[rev-vdW-DF2//r²SCAN+rVV10] ZrN(100) surface carrying 4.8 adsorbed hydrogen atoms per nm², with no adsorbates beforehand, 0.84 nm² supercell (remark: a rebuilt layer, which a real surface needn't reach): work function = 3.98 eV, change in work function from the unmodified surface = 1.25 eV
[r²SCAN] Ru-site Be in amorphous Ru37Ta37N26, mean value over the sites sampled (remark: not checked against measurements; a learned potential made the glass; only 2 sites gave a value; sites were chosen for an easy hop of the host's atom): barrier to hop into a neighbouring Ru vacancy = 0.83 eV
[optB88-vdW//rev-vdW-DF2] the reaction Ti(N(CH3)2)2Cl2* + SiCl3* → Ti(N(CH3)2)2Cl* + SiCl4* on Si-terminated C49-TiSi2(021) (axes a < c < b) (remark: the same calculation in rev-vdW-DF2 missed its lab check; further bonds break past the saddle): activation barrier from the separately adsorbed reactants = 1.18 eV
[CCSD(T)//ωB97X-D3(BJ)] gas-phase dissociative electron attachment e⁻ + SnCl2(NMe3) → SnCl(NMe3)⁻ (as loosely held pieces) + Cl (remark: not checked against measurements): thermochemical threshold energy at 0 K = 3.54 eV
[r²SCAN] low-density amorphous InGaZnO4 (5.53 g/cm³), O atom (bonded to 1 In, 1 Ga and 2 Zn; 2.47 Å from the defect) at an O vacancy with one H 2.2 Å away (charge -1; as H on metal; the missing O was bonded to 2 In and 1 Ga; the metals nearest to the vacant site are In at 1.4 Å, In at 1.9 Å, Ga at 2.9 Å, Zn at 3.0 Å and Ga at 3.1 Å) (remark: such values missed their lab check; a learned potential made the glass; it may ionize in a larger cell; metals trap two of the electrons, and in HSE06 such forms are almost never as stable as charge +1; the sign means little, as η is near 1): quadrupole coupling C_Q of ¹⁷O = -4.38 MHz, field-gradient asymmetry η = 0.99
[optB88-vdW on rev-vdW-DF2 geometries] pristine (110) surface of rutile GeO2, ordered monolayer of the carboxylic acid C9H18O2 (R-COOH → RCOO* + H*, R = octyl, H* on a surface anion), coverage 4.2 molecules nm⁻², 3 per surface cell (remark: this kind of calculation missed its lab check; sensitive to the slab's thickness; such changes were mostly too negative; protons moved, so the layer isn't quite the equation's product): change in work function on coating (the step in the vacuum level, with no band bending) = -2.48 eV
[r²SCAN] aluminum vacancy near the Al2O3/Al0.25Ga0.75N(0001) interface, 3.4 Å into Al0.25Ga0.75N from interface 1, Ga-polarity (0001) face of Al0.25Ga0.75N touching Al2O3, 4 bonds to N (remark: one site in one model; the defect moves or rebonds away from this site; a broken-symmetry spin state; the same calculation in HSE06 missed its lab check): transition level above valence band of Al0.25Ga0.75N (+3/+1) = 0.17 eV
[TASK on r²SCAN+rVV10 geometries] ferroelectric Pca2_1 ZrO2(001) film sandwiched between Mo(110) electrodes under short-circuit conditions, 8 cation planes thick, bcc Mo strained to fit the film, abrupt single-domain model, polarization counted from cubic fluorite, with 1/2 O added and 1/2 H added for each outermost cation at its top interface, at the top electrode (remark: the same calculation in r2SCAN+rVV10 missed its lab check; includes any change in the interface's bonding): change in the electron barrier on polarization switching (pointing away from the electrode minus toward it) = -0.07 eV
[r²SCAN] an extra Ge atom in amorphous Zr41Si11N48, relaxed from the largest voids, mean over sites (remark: not checked against measurements; a learned potential made the glass; an estimate, as the glass settled further at some sites): solution energy (against bulk Ge) = 0.28 eV
[PBEsol] θ-tantalum nitride [P-6m2, No. 187], diffusion of Ta-site Re via Ta vacancies, path: the lowest for long-range travel within one plane (remark: a rival form or path lies close; not checked against measurements): migration volume (positive if pressure raises the barrier) = 5.7 Å³, slope of the migration barrier with tensile biaxial strain in the (001) plane = -241 meV/%, slope of the migration barrier with tensile strain under uniaxial stress along [100] (minimum over orientations) = -147 meV/%, slope of the migration barrier with tensile strain under uniaxial stress along [100] (maximum over orientations) = 1 meV/%
[HSE06 ΔSCF on r²SCAN geometries] ordered Hf0.5Zr0.5O2 [Pc, No. 7], O-site C paired with Hf-site Sc, polar orthorhombic phase, Hf and Zr in alternate (001) planes, charge -1, on the O site with 2 Hf at 2.04 to 2.13 Å and 1 Zr at 2.17 Å, atom: O with 1 C at 1.53 Å, 1 Sc at 2.07 Å, 1 Zr at 2.11 Å and 1 Hf at 2.77 Å, 1.5 Å from the defect (remark: such values missed their lab check): core-level O 1s binding-energy shift (relative to the same site in the perfect crystal) = 0.92 eV, core-level O 1s binding-energy shift (relative to the mean over O's sites in the perfect crystal) = 0.68 eV
[transition-state theory on RPBE//r²SCAN+rVV10] bare GaAs(110) facet, reaction H2S → SH* + H* (dissociative adsorption), 1.35 nm² supercell (remark: r2SCAN+rVV10 missed its lab check on barriers): log10 of the rate of crossing the barrier in s⁻¹ (from the gas at 1 Torr, per free site, 100 °C) = -7.3, log10 of the rate of crossing the barrier in s⁻¹ (from the gas at 1 Torr, per free site, 200 °C) = -5.3, log10 of the rate of crossing the barrier in s⁻¹ (from the gas at 1 Torr, per free site, 300 °C) = -4.0, log10 of the rate of crossing the barrier in s⁻¹ (from the gas at 1 Torr, per free site, 400 °C) = -3.1, log10 of the rate constant of crossing the barrier in s⁻¹ (from the adsorbed state, 100 °C) = 1.0, log10 of the rate constant of crossing the barrier in s⁻¹ (from the adsorbed state, 200 °C) = 3.5